DFT results

crystal & space group & method & E$_{f}$ [eV atom⁻¹] \\
\hline
HoMoO4Cl & C2/m & r²SCAN+rVV10 & -2.8 \\